When the acid dissociation [WOF(OH)₂(H₂O)₂] ⇌ [WOF(OH)₃]⁻ + H₂O + H⁺ in aqueous solution is calculated with ωB97M-V/SMD//B3LYP-D4 with 12 explicit outer waters (remark: this method missed its lab check; the method's mean absolute error on like measurements is 1.6 log units), the pK_a at 25 °C is 6.1 and the standard Gibbs energy of reaction (ΔrG°) at 25 °C is 35.1 kJ/mol. We ran HSE06 on r2SCAN geometries on a Ga atom (bonded to 5 O; 3.96 Å from the defect) at an O vacancy holding two H (charge +2; as one H on metal and a hydroxyl; the missing O was bonded to 2 Ga and 1 Zn; nearest metals Ga at 1.8 Å, Ga at 2.1 Å, Zn at 2.5 Å, Ga at 2.9 Å and Ga at 3.1 Å) in amorphous Ga-Zn oxide (Ga:Zn = 5:1) (remark: such values missed their lab check; a learned potential made the glass; the sign means little, as η is near 1) and found that its ⁷¹Ga C_Q is -19.8 MHz. When InSb (F-43m) with Si on 3.12% of the In sites (4.5×10²⁰ cm⁻³) (periodic array of neutral dopants, at the undoped r2SCAN+rVV10 lattice, no spin-orbit coupling) is calculated with LAK on r2SCAN geometries (remark: the same calculation in HSE06 missed its lab check), the optical band gap widening of the undoped host with the same number of electrons in the rigid-band model is 0.936 eV, the rigid-band conductivity effective mass of the pure host at the same free-electron density is 0.185 m_e and the bare plasma energy for the same number of electrons in the rigid bands of the undoped host is 1.83 eV. When boron replacing silicon paired with hafnium replacing silicon (B_Si–Hf_Si) in alpha-quartz SiO₂ (charge 0, spin 1/2, about C1 symmetry, nucleus: O with 1 B at 1.48 Å and 1 Hf at 2.03 Å, with the most spin) is calculated with PBEsol on HSE06 geometries, the ¹⁷O isotropic hyperfine coupling constant is -33.6 MHz, the anisotropic part b of the ¹⁷O hyperfine interaction (A∥ = a_iso + 2b) is -77.1 MHz, the ¹⁷O nuclear quadrupole coupling e²Qq/h is -7.59 MHz and the N↑ − N↓ in the atom's Voronoi cell is 0.505 electrons. When the •Si≡Si3 defect near the HfO₂/Si(001) interface (0.7 Å into the Si from interface 2, the lower (001) face of Si against HfO2, total charge -1, reaction: Si-H + H in a bond of the channel → bare Si + H2) is calculated with HSE06 (remark: one path at one site in one model; only one step of a longer route, starting from an intermediate; this method missed its lab check), the energy of the initial state relative to the neutral dangling bond alone, H2 in the gas and an electron at the conduction edge of Si is -0.91 eV and the energy of the transition state relative to the neutral dangling bond alone, H2 in the gas and an electron at the conduction edge of Si is 0.08 eV. When platinum replacing titanium (Pt_Ti) in rutile (TiO₂) (charge +2, spin 1, about C1 symmetry, nucleus: O with 1 Pt at 1.96 Å and 2 Ti at 1.97 to 1.99 Å, 2.52 Å from the atom with the most spin, mean of 2 alike) is calculated with r2SCAN on HSE06 geometries, the ¹⁷O nuclear quadrupole coupling e²Qq/h is -5.46 MHz and the N↑ − N↓ in the atom's Voronoi cell is 0.099 electrons. We ran r2SCAN on Ag on Mo's site in MoP [P-6m2] and found that its Ag Bader charge is 0.23 e, its Ag magnetic moment is 0 μB, its V_rel is 6.3 Å³, its nearest Ag–P separation is 2.55 Å and its nearest Ag–Mo separation is 3.19 Å. We ran r2SCAN molecular dynamics on one impact of a neutral 25 eV Ar atom on aminated monoclinic HfO2(001), with 3.8 bridging NH2 and 3.8 bridging OH per nm², after adding 3.8 HF per nm² (incident at 90° to the surface plane, undeflected path 0.12 Å from F and 1.94 Å from Hf, respectively 0.3 Å above and 0.8 Å below the highest host atom, depth positive below that atom, target temperature 0 K) (remark: the total energy wasn't well conserved; one trajectory, not a mean) and found that its E_kin,proj(t = 70 fs) is 0.02 eV, its E_kin,proj(t = 110.5 fs) is 0.94 eV, its E_kin,proj(t = 160 fs) is 1.44 eV, its E_kin,proj(t = 184 fs) is 1.46 eV, its E_kin,proj(t = 206.5 fs) is 1.49 eV and its E_kin,proj(t = 251.5 fs) is 1.56 eV. When interstitial Cl near the interface of amorphous HfO2 on amorphous In3GaZn2O8 (0.3 Å into the amorphous In3GaZn2O8 from interface 2, bonded to 1 O + 1 Zn at charge +1, bonded to 2 Hf + 1 Zn at charge -1) is calculated with HSE06 (remark: one site in one model; the glass itself may hold the carrier; includes a wider rearrangement of the stack; the defect moves or rebonds away from this site; not converged with the cell's size; this method missed its lab check), the thermodynamic transition level ε(+1/-1) relative to the valence band maximum of amorphous In₃GaZn₂O₈ is 1.50 eV, the (+1/-1) charge transition level below the CBM of amorphous In₃GaZn₂O₈ is 0.77 eV, the thermodynamic transition level ε(+1/-1) relative to the valence band maximum of amorphous HfO₂ is 1.47 eV and the (+1/-1) charge transition level below the CBM of amorphous HfO₂ is 4.08 eV. We ran r2SCAN on an added chlorine atom in amorphous TiN (in one cell, at the highest saddle of the easiest endless path, with nearby atoms Ti 2.23, Ti 2.39, Ti 2.46, Ti 2.54, N 2.55, Ti 2.66, Ti 2.76 Å away) (remark: a learned potential made the glass; no mode is imaginary here, as the unstable one also moves the host) and found that its lowest of the three normal-mode frequencies of chlorine in a rigid host is 196 cm^-1, its vibrational wavenumber of Cl in the frozen host (intermediate of three modes) is 355 cm^-1 and its chlorine vibrational wavenumber in the fixed host (highest of three modes) is 420 cm^-1. We ran PBE0-D3(BJ) on r2SCAN+rVV10 geometries on the reaction In-O + H2S → In-SH + H-O of one molecule with one In-O bond in In₂O₃ (amorphous) (one representative bond of length 2.1 Å between the attacked In (bound to 5 O) and the departing O (bound to 4 In, at 99°, 106° and 126° to the bond)) (remark: not checked against measurements; a learned potential made the glass; other bonds change too; the search is unsure in glasses with a metal; includes a lasting rearrangement of the glass) and found that its energy of the pre-reaction complex relative to the gas-phase molecule and the bare glass is 3.49 eV. We ran rev-vdW-DF2 on the reaction Rh(acac)(cod)* + H* → Rh(cod)* + Hacac* on Rh(211) (Hacac: acetylacetone (enol), acac: acetylacetonate, cod: 1,5-cyclooctadiene) (remark: this method missed its lab check; a lower path, on which other bonds change too, may exist; the barrier may be far too high, as the path may not begin at the reactant's lowest pose; only an estimate, as no saddle converged) and found that its ΔE‡ from the separately adsorbed reactants is 0.83 eV. When adsorbed CH₃CH₂C → adsorbed CH₃CHC + adsorbed H on η2-CuAl(001) with Al/Cu termination, lattice axes labelled so that b < c < a is calculated with r2SCAN+rVV10//rev-vdW-DF2 (remark: not checked against measurements), the energy of reaction with all species adsorbed separately is 0.65 eV. We ran r2SCAN with a full core hole on an O atom (neighbours Ga at 1.86 Å (which has 5 O), Ga at 1.89 Å (6 O), Ga at 1.94 Å (5 O)) in amorphous indium-gallium oxide (1:2 In:Ga) (sample 2, generated by quenching, no defect introduced, smeared by 1 eV, energy axis anchored to the peak position measured for ZnO) (remark: not checked against measurements; a learned potential made the glass) and found that its absolute height of the 1st of 3 peaks in the oxygen K-edge absorption spectrum is 1.21 Mb, its peak absorption cross section at the oxygen K edge (2nd peak out of 3) is 1.13 Mb and its O K-edge XANES peak cross-section (peak 3 of 3) is 0.31 Mb. We ran harmonic transition-state theory on optB88-vdW//rev-vdW-DF2 on the SiHCH₃* → CH₃* + SiH* step on the Ni/Si-terminated NiSi(010) slab (bulk axes ordered b < a < c) (remark: the same calculation in rev-vdW-DF2 missed its lab check on barriers) and found that its log10(kf/s⁻¹) at 200 °C is 3.2, its log10(kf/s⁻¹) at 300 °C is 4.8, its log10(kf/s⁻¹) at 400 °C is 5.9 and its log10 of the reverse rate constant in s⁻¹ at 300 °C, per site at unit coverages is 4.3. We ran HSE06 on r2SCAN+rVV10 geometries on tetragonal (P42/nmc) Hf0.5Zr0.5O2 with Ga on 9.38% of the cation sites and P on 9.38% of the cation sites (stress-free, one quasi-random Hf13Zr13Ga3P3O64 cell) (remark: the same calculation in r2SCAN+rVV10 missed its lab check; the tetragonal cell is distorted, and is tetragonal only on average) and found that its total energy difference with respect to the monoclinic polymorph is 3.2 meV per formula unit.